Calculated properties

Formula  Space group  Functional  Remark  top zone-centre optical mode [cm^-1]
InCl₃  No. 12  r2SCAN+rVV10  without LO-TO splitting  289
half-Heusler CaAuBi  -  r2SCAN+rVV10  without LO-TO splitting  182
Li₃RhH₄  No. 63  r2SCAN  without LO-TO splitting  1909
Tl₂Te₃O₇  No. 2  r2SCAN  without LO-TO splitting  765
La₃YZr₄O₁₄  No. 166  r2SCAN  has imaginary modes; without LO-TO splitting  748
BaCl2·H2O  Pnma  r2SCAN  without LO-TO splitting  3744
SrAsO₃  No. 1  r2SCAN  without LO-TO splitting  865
SrMg₂MnSe₄  No. 63  r2SCAN  has imaginary modes; without LO-TO splitting  276
Ca₄SnS₅  No. 79  r2SCAN  without LO-TO splitting  247
Gd₂Si₂O₇  No. 14  r2SCAN  without LO-TO splitting  1030
AuF  P21/m  r2SCAN+rVV10  without LO-TO splitting  427
LaO(NO₃)  No. 54  r2SCAN+rVV10  without LO-TO splitting  1590